rearranged form of fluorinated hexagonal La2O3(0001), with F, after adsorbing 6.7 HF per nm², removal of one surface atom as H2O(g), 1.20 nm² cell by HSE06//r2SCAN+rVV10 (remark: not checked against measurements; a rebuilt layer, which a real surface needn't reach; an upper bound) -> removal energy (at the easiest site found, with any ligands taken from the surface) 0.77 eV